DFT results

compound & space group & case & theory & remark & heat of formation [eV per atom] & measured \\
\hline
W$_6$CdSiSe$_6$ & P$\bar{6}$ & - & DFT-PBE & - & 0.0 & - \\
NaPb$_5$ & P$\bar{4}$2$_1$m & - & PET-OMat-S (machine-learned potential) & - & 0.0 & - \\
CoNi & Fd$\bar{3}$m & - & BLYP & doubtful: it includes the strain energy of another functional's geometry & 0.1 & - \\
BaSr$_2$Ti$_3$O$_9$ & P4/mmm & - & MACE-MPA-0 (machine-learned potential) & - & -3.3 & - \\
ZrGe$_3$O$_8$ & C222 & - & rSCAN & doubtful: it includes the strain energy of another functional's geometry & -2.2 & - \\
Ge$_2$Ga$_2$Te$_5$ & Cm & - & DFT (LDA) & doubtful: it includes the strain energy of another functional's geometry & -0.1 & - \\
V$_2$S$_3$Se & - & atomically thin sheet & DFT (LDA) & doubtful & -0.9 & - \\
Ta$_2$Ga$_3$ & P4/m & - & DFT (r2SCAN) & - & -0.2 & - \\
HfCrC & Pnma & - & MACE-MPA-0 (machine-learned potential) & - & -0.3 & - \\
Cd2SSe & C2/m & - & DFT-PBEsol & - & -0.5 & - \\
B$_4$N$_3$P & Pmm2 & - & DFT (LDA) & doubtful: it includes the strain energy of another functional's geometry & -0.7 & - \\
spinel Sc$_2$MnSe$_4$ & - & - & PET-OMat-S (machine-learned potential) & - & -1.3 & - \\
InGa4Sb5 & I-4m2 & - & revPBE+D3(BJ) & - & -0.1 & - \\
RbGeBr$_2$I & P4/mmm & - & PBE+D3(BJ) & - & -1.2 & - \\
TiGeSi$_2$O$_8$ & P3m1 & - & MACE-MPA-0 (machine-learned potential) & - & -2.7 & - \\
NaSrIn$_3$P$_4$ & P$\bar{4}$3m & - & DFT-PBE & - & -0.3 & - \\
KCNS & Pbcm & - & DFT-PBEsol & - & -0.4 & formation enthalpy = -200.16 kJ/mol (298 K) \\
CuLi$_{2}$RbO$_{2}$ & I4mm, tetragonal & - & DFT-PBEsol & - & -1.3 & - \\
Sc$_2$AlN$_3$ & I4/mmm & - & PET-MAD-S 1.6 (machine-learned potential) & - & -1.9 & - \\
alpha-Co$_2$Si & - & - & DFT-PBE & doubtful: it includes the strain energy of another functional's geometry & -0.4 & formation enthalpy = -0.399 eV/atom (298 K) \\
AuCuO$_4$Cl$_2$ & - & atomically thin sheet & SevenNet-0 (machine-learned potential) & - & -0.2 & - \\
Mo$_3$SnTe$_8$ & P$\bar{6}$m2 & - & DFT (r2SCAN) & doubtful: it includes the strain energy of another functional's geometry & -0.2 & - \\
Ag$_2$P$_2$S$_3$Te$_3$ & Cm & - & DFT-PBE & doubtful: it includes the strain energy of another functional's geometry & 0.0 & - \\
MoZrTiS6 & - & sheet & DFT (r2SCAN) & doubtful: it includes the strain energy of another functional's geometry & -1.3 & - \\
Al$_2$NP & P3m1 & - & PBE+D3(BJ) & - & -0.5 & - \\
SnGeSe$_2$ & P4/mmm & - & PET-OMat-S (machine-learned potential) & - & -0.3 & - \\
Sr$_2$ZrSnO$_6$ & P4/mmm & - & DFT-PBE & - & -2.7 & - \\
Ti2SiGe & Pmmm & - & DFT-PBE & - & -0.5 & - \\
Pb$_2$NbSnO$_6$ & P4mm & - & MACE-MPA-0 (machine-learned potential) & doubtful: it relaxed to a cell whose proportions differ from the given one's by over 8% & -1.8 & - \\
PbSnO$_2$ & P4mm & - & PBEsol+D3(BJ) & - & -1.3 & - \\
MnRh$_3$B$_2$C$_2$ & P$\bar{6}$m2 & - & DFT (LDA) & - & 0.1 & - \\
Ca2NI & R-3m & - & DFT-PBEsol & - & -1.4 & - \\